## monoclinic BiSbSe3(010) surface (space group Cc, #9), 7.5 Å film
HSE06@PBE results
theoretical direct gap E_g,dir: 1.875 eV